Simulation summary

| compound | symmetry | case | theory | remark | result |
|---|---|---|---|---|---|
| 4H-SiC | P63mc | P on C's site next to interstitial C, on the hexagonal site of C, net spin 1 μB at charge 0 and 0 μB at charge -1 | r2SCAN + one-dimensional multiphonon theory with HSE06 coupling | such values missed their lab check badly, and real capture can be far faster | direct multiphonon capture cross-section at 300 K (electron capture at charge 0) 1.4e-15 cm² |
| bixbyite indium oxide | Ia-3 | Ti incorporated on the In sublattice neighboring an In vacancy, on the In site with 6 O neighbours at a mean 2.18 Å and the In site with 6 O neighbours at a mean 2.19 Å, net spin 1 μB at charge -1 and 0 μB at charge -2, in a metastable form at charge -1 | DD-r2SCAN + one-dimensional multiphonon theory with HSE06 coupling | one charge is never the lowest (negative U); such values missed their lab check badly, and real capture can be far faster | direct multiphonon capture cross-section at 300 K (electron capture at charge -1) 1.7e-17 cm² |